Computed values

We ran r²SCAN+rVV10 on GaN(0001), with OH on three in four of the top Ga atoms and H2O on the rest, after adsorbing 5.7 HF per nm² (1.05 nm² cell) (remark: a rebuilt layer, which a real surface needn't reach; from a provisional projection; the polar slab has an unscreened field; the starting surface has a lower form) and found that its avg. ICOHP(N–Ga) before modification (intact back bonds, lifted surface N bound to 3 added H) is -5.64 eV and its post-modification average ICOHP of the intact back-bonds to Ga from a raised surface N coordinated to 3 added H is -4.18 eV.